Calculated properties

[r2SCAN on r2SCAN+rVV10 geometries] M-phase (P21/c) ZrO2 (-111) film with 6 layers of metal ions and vacuum on both sides, with 2 H2O taken up on each face, doped with 1 Al for Zr and 1 interstitial H per 44 Å² cell, dopants in the second cation layer (remark: the same calculation in r2SCAN+rVV10 missed its lab check): segregation energy from the film's middle (negative if favorable) = -0.062 eV per Al